At the HISS level, Ti2Nb2Ru (space group R-3m) shows a stiffness matrix element C33 of 259.6 GPa, a stiffness matrix element C44 of 60.45 GPa, a frequency of the highest optical mode at Γ in the computed cell of 277.9 cm^-1, a VRH Poisson's ratio of 0.374, a longitudinal sound velocity vl (polycrystalline) of 5.554 km/s and a S-wave velocity of the polycrystalline material of 2.495 km/s.

At the HSE06 level, MgCdPd3Si (space group R3m) shows a stiffness matrix element C33 of 253.9 GPa, a stiffness matrix element C44 of 40.48 GPa, a VRH Poisson's ratio of 0.325, a longitudinal sound velocity vl (polycrystalline) of 4.904 km/s, a S-wave velocity of the polycrystalline material of 2.495 km/s and a θD^el of 329.0 K.

At the PBEsol level, ordered Hf0.5Zr0.5VSi (space group I4mm) shows a stiffness matrix element C33 of 342.1 GPa, a stiffness matrix element C44 of 108.8 GPa and a VRH Poisson's ratio of 0.314.

At the PBEsol level, TiNbSiC (space group P-6m2) shows a stiffness matrix element C33 of 315.2 GPa, a stiffness matrix element C44 of 163.3 GPa, a VRH Poisson's ratio of 0.310, a longitudinal sound velocity vl (polycrystalline) of 7.394 km/s, a S-wave velocity of the polycrystalline material of 3.876 km/s and a θD^el of 547.9 K.

At the PBEsol level, Ta4AlGe (space group I422) shows a stiffness matrix element C33 of 344.0 GPa, a stiffness matrix element C44 of 139.1 GPa, a ħω_p (directional average) of 3.693 eV, a ħω_p,ab of 2.933 eV, a Drude plasma energy ħω_p along the c axis of 4.869 eV and a product of resistivity and electron mean free path, averaged over directions of 14.41 10⁻¹⁶ Ω m².

At the PBEsol level, CaZrPd2 (space group P4/mmm) shows a stiffness matrix element C33 of 130.4 GPa, a stiffness matrix element C44 of 28.16 GPa, a ħω_p (directional average) of 4.567 eV, a ħω_p,ab of 4.896 eV, a Drude plasma energy ħω_p along the c axis of 3.826 eV and a product of resistivity and electron mean free path, averaged over directions of 12.47 10⁻¹⁶ Ω m².

According to B3LYP, RbCl2F (space group P4/mmm) has a stiffness matrix element C33 of 50.58 GPa, a stiffness matrix element C44 of 0.65 GPa and a VRH Poisson's ratio of 0.372.

At the r2SCAN level, Sc2RuFe (space group P4/mmm) (remark: doubtful) shows a stiffness matrix element C33 of 189.6 GPa, a stiffness matrix element C44 of 25.62 GPa, a VRH Poisson's ratio of 0.326, a longitudinal sound velocity vl (polycrystalline) of 5.105 km/s, a S-wave velocity of the polycrystalline material of 2.593 km/s and a θD^el of 338.4 K.

At the HSE06 level, TiHf4AlC2 (space group P-6m2) shows a stiffness matrix element C33 of 287.7 GPa, a stiffness matrix element C44 of 105.1 GPa, a VRH Poisson's ratio of 0.194, a longitudinal sound velocity vl (polycrystalline) of 5.389 km/s, a S-wave velocity of the polycrystalline material of 3.322 km/s and a θD^el of 426.7 K.

According to rVV10, SbGaSSe2 (space group R3m) has a stiffness matrix element C33 of 49.84 GPa, a stiffness matrix element C44 of 8.22 GPa and a VRH Poisson's ratio of 0.317.

At the PBEsol level, Ti2InB6 (space group R-3m) shows a stiffness matrix element C33 of 377.0 GPa, a stiffness matrix element C44 of 145.5 GPa, a VRH Poisson's ratio of 0.195, a longitudinal sound velocity vl (polycrystalline) of 9.036 km/s, a S-wave velocity of the polycrystalline material of 5.564 km/s and a θD^el of 871.9 K.

At the PBEsol level, TiV2RuN4 (space group P-3m1) shows a stiffness matrix element C33 of 807.3 GPa, a stiffness matrix element C44 of 189.4 GPa, a VRH Poisson's ratio of 0.248, a longitudinal sound velocity vl (polycrystalline) of 9.217 km/s, a S-wave velocity of the polycrystalline material of 5.337 km/s and a θD^el of 850.7 K.

At the PBEsol level, LuTaP2 (space group P63/mmc) shows a stiffness matrix element C33 of 229.5 GPa, a stiffness matrix element C44 of 115.9 GPa, a VRH Poisson's ratio of 0.255, a longitudinal sound velocity vl (polycrystalline) of 5.109 km/s, a S-wave velocity of the polycrystalline material of 2.929 km/s and a θD^el of 373.2 K.

According to PBEsol, WCu5 (space group R32) has a stiffness matrix element C33 of 300.2 GPa, a stiffness matrix element C44 of 33.98 GPa, a largest on-site spin moment of 0.316 Bohr magnetons, a VRH Poisson's ratio of 0.391, a longitudinal sound velocity vl (polycrystalline) of 4.720 km/s and a S-wave velocity of the polycrystalline material of 2.001 km/s.

According to PBEsol, LiNaMoO4 (space group I-4) has a stiffness matrix element C33 of 35.96 GPa, a stiffness matrix element C44 of 10.29 GPa, a VRH Poisson's ratio of 0.376, a longitudinal sound velocity vl (polycrystalline) of 3.810 km/s, a S-wave velocity of the polycrystalline material of 1.697 km/s and a θD^el of 225.7 K.

At the PBEsol level, Pb4Cd2Se5Te (space group P-3m1) shows a stiffness matrix element C33 of 82.20 GPa, a stiffness matrix element C44 of 34.81 GPa, a VRH Poisson's ratio of 0.300, a longitudinal sound velocity vl (polycrystalline) of 3.375 km/s, a S-wave velocity of the polycrystalline material of 1.803 km/s and a θD^el of 199.8 K.

At the PBEsol level, KO3At (space group R3c) shows a stiffness matrix element C33 of 81.90 GPa, a stiffness matrix element C44 of 21.15 GPa, a VRH Poisson's ratio of 0.321, a longitudinal sound velocity vl (polycrystalline) of 3.509 km/s, a S-wave velocity of the polycrystalline material of 1.800 km/s and a θD^el of 237.5 K.

At the WC level, Ca3Zn2Ga (space group P4/mmm) shows a stiffness matrix element C33 of 67.18 GPa, a stiffness matrix element C44 of 44.02 GPa, a VRH Poisson's ratio of 0.226, a longitudinal sound velocity vl (polycrystalline) of 4.541 km/s, a S-wave velocity of the polycrystalline material of 2.703 km/s and a θD^el of 311.1 K.

At the PBEsol level, HfTiBS (space group P-3m1) shows a stiffness matrix element C33 of 321.3 GPa, a stiffness matrix element C44 of 145.7 GPa, a VRH Poisson's ratio of 0.207, a longitudinal sound velocity vl (polycrystalline) of 6.348 km/s, a S-wave velocity of the polycrystalline material of 3.859 km/s and a θD^el of 524.5 K.

According to PBEsol, Hf4RhZn (space group P4/mmm) has a stiffness matrix element C33 of 168.5 GPa, a stiffness matrix element C44 of 87.74 GPa, a VRH Poisson's ratio of 0.301, a longitudinal sound velocity vl (polycrystalline) of 4.103 km/s, a S-wave velocity of the polycrystalline material of 2.188 km/s and a θD^el of 274.6 K.

According to LDA, ordered Cs0.5Rb0.5KSe (space group P4mm) has a stiffness matrix element C33 of 36.67 GPa, a stiffness matrix element C44 of 7.73 GPa, a VRH Poisson's ratio of 0.319, a longitudinal sound velocity vl (polycrystalline) of 3.062 km/s, a S-wave velocity of the polycrystalline material of 1.579 km/s and a θD^el of 161.5 K.

According to PBEsol, Mg2Zn3Al (space group R-3m) has a stiffness matrix element C33 of 105.7 GPa, a stiffness matrix element C44 of 21.04 GPa, a ħω_p (directional average) of 7.048 eV, a ħω_p,ab of 6.920 eV, a Drude plasma energy ħω_p along the c axis of 7.296 eV and a product of resistivity and electron mean free path, averaged over directions of 10.11 10⁻¹⁶ Ω m².

At the PBEsol level, NbCoP (space group P-62m) shows a stiffness matrix element C33 of 374.3 GPa, a stiffness matrix element C44 of 147.9 GPa, a VRH Poisson's ratio of 0.289, a longitudinal sound velocity vl (polycrystalline) of 7.186 km/s, a S-wave velocity of the polycrystalline material of 3.917 km/s and a θD^el of 560.1 K.

According to PBEsol, Ti2TaW3 (space group P3m1) has a stiffness matrix element C33 of 324.8 GPa, a stiffness matrix element C44 of 87.03 GPa, a ħω_p (directional average) of 5.243 eV, a ħω_p,ab of 5.141 eV, a Drude plasma energy ħω_p along the c axis of 5.440 eV and a product of resistivity and electron mean free path, averaged over directions of 8.044 10⁻¹⁶ Ω m².